Computed values

With DFT (r2SCAN), we obtain for the (102) surface of Sm5Pt2Sb (space group I4/mcm) a vacuum work function of 3.09 eV.
Calculations on a (110) slab of magnesium nickel phosphide (Mg3Ni4P4) (space group Immm, #71) (no spin) with DFT (r2SCAN) yield a vacuum work function of 3.97 eV.
With DFT (r2SCAN), we obtain for the (103) surface of Ni4Ge3Si (space group P21/m) (no spin) a vacuum work function of 4.76 eV.
Calculations on a (031) slab of Y-Pd compound Y3Pd (space group Pnma, #62) with DFT (r2SCAN) yield a vacuum work function of 3.34 eV.